With HSEsol, we obtain for CsNbI₄Cl₂ [Cm] a calculated smallest valence-to-conduction band separation at the same k-point of 1.48 eV, a mass per unit volume of 3.82 g/cm3 and an energy relative to the most stable decomposition products of 31 meV atom⁻¹.